Calculated properties

Pd solute at the Σ9(221)[1-10] STGB in bcc Mo, Mo substitutional site, 0.8 Å off the boundary plane, 1 solute/0.89 nm² by r²SCAN (remark: this method missed its lab check) → solute binding energy relative to a substitutional site in bulk Mo, negative if bound -1.49 eV